Task: estimate the SevenNet-l3i5 (machine-learned potential) result for Zr₂TaC₂N (space group P3̄m1).
Answer: atomic volume 12.2 Å^3/atom

Task: estimate the GGA-PBEsol result for YBi₂O₄F (space group P4/mmm) (remark: without LO-TO splitting).
Answer: highest-frequency Γ mode without LO–TO splitting 548 cm^-1